First-principles data

r²SCAN gives Nb3C2N [P63/mmc] a density of 7.82 g/cm³, an energy above competing phases of 72 meV/atom, a cohesive energy of 7.36 eV/atom and a states at Fermi level of 0.41 per eV per atom. r²SCAN+rVV10 gives Zn2InCrS5 [Pc] a density of 4.09 g/cm³, an energy above competing phases of 50 meV/atom and a cohesive energy of 3.71 eV/atom. r²SCAN+rVV10 predicts that TlBiSe2 [Fd-3m] has a density of 8.12 g/cm³, an energy above competing phases of 11 meV/atom and a cohesive energy of 3.07 eV/atom. r²SCAN+rVV10 gives Hf2Te5 [Pmma] a density of 7.14 g/cm³, an energy above competing phases of 107 meV/atom and a cohesive energy of 4.44 eV/atom.